Calculated properties

| Formula | Space group | experimental value | Functional | Total magnetic moment per atom [μB per atom] |
|---|---|---|---|---|
| Ca3PaN4 | P2/c, No. 13 | - | r²SCAN | 0.12 |
| HfTiMnFe | F-43m, No. 216 | - | r²SCAN | 0.72 |
| FeVO4 | Imma, No. 74 | - | r2SCAN+U | 0.00 |
| FeIn2TiO6 | P1, No. 1 | - | r2SCAN+U | 0.00 |
| WMo4Cr | P4/mmm, No. 123 | - | r²SCAN | 0.05 |
| Fe2Pd5Pt4 | P2/m | - | r²SCAN | 0.86 |
| PaZrSe4 | C2/m, No. 12 | - | r2SCAN+rVV10 | 0.16 |
| Sc8CuTe3 | Pm, No. 6 | - | r²SCAN | 0.00 |
| CrRh4Pt | Pmmm, No. 47 | - | r²SCAN | 0.00 |
| Lu2NiGeO6 | R-3 | - | r2SCAN+U | 0.00 |
| Mn2NbAl | Fm-3m, No. 225 | - | r²SCAN | 1.30 |
| Mg2MnPt3 | Cmmm | - | r²SCAN | 0.00 |
| fcc Fe | Fm-3m | Fe (fcc, Fm-3m): saturation moment per atom = 2.5 μB (film, metastable fcc, epitaxial, high-spin, lattice constant 3.65 A) | r²SCAN | 2.81 |
| Cs2NpBr4F2 | C2/m | - | r2SCAN+rVV10 | 0.33 |
| CuTiVS4 | Pmma, No. 51 | - | r²SCAN | 0.28 |
| Cu3(TeO3)Cl3 | P-1, No. 2 | - | r2SCAN+U | 0.00 |
| VSe2 | P-6m2, No. 187 | - | r2SCAN+rVV10 | 0.00 |
| CoMnAsO6 | C2/c, No. 15 | - | r2SCAN+U | 0.00 |
| YbAl3AmO7 | Cmm2 | - | r²SCAN | 0.50 |
| nissonite (Cu2Mg2(PO4)2(OH)2·5H2O) | - | - | r2SCAN+U+rVV10 | 0.00 |
| RbHgZnF6 | C2/m, No. 12 | - | r²SCAN | 0.00 |
| UNiAs2 | P4/nmm, No. 129 | - | r²SCAN | 0.00 |
| Sc2NiPt2 | Immm | - | r²SCAN | 0.04 |
| V2IrPd | Pmmn, No. 59 | - | r²SCAN | 0.00 |